First-principles data

* Hf₂WPd (space group P4/mmm), [110] axis strained uniaxially by +1.5%: rev-vdW-DF2 volume 18.2 Å³ per atom
* ordered Si₀.₅Ge₀.₅ (space group Fmmm), 2 GPa: Tersoff (force field) (remark: doubtful: it relaxed to a cell whose proportions differ from the given one's by over 8%) volume 22.0 Å³ per atom
* La₂SnTe (space group R3̄m): PBEsol volume 33.6 Å³ per atom
* CdZn₂S₂Se (space group Imm2): Stillinger-Weber (force field) volume 22.3 Å³ per atom